Computed values

Compound, Space group, Case, Functional, Undoped Seebeck coefficient at 300 K (scattering rate proportional to the DOS) [μV K⁻¹]
telluronevskite (Bi3TeSe2), -, temperature: 300, scattering in proportion to the density of states in r2SCAN with spin-orbit coupling, -47
Cd2 Sb2 Sr1, P-3m1, temperature: 300, scattering in proportion to the density of states in r2SCAN with spin-orbit coupling, 43